| compound | symmetry | method | mean distance from Sr to its 4 nearest neighbours [Å] |
|---|---|---|---|
| monoclinic PtSr2I | P21/m | PBEsol | 3.162 |
| orthorhombic CaSr3K2Rb2Sb4 | Fmm2 | r2SCAN | 3.304 |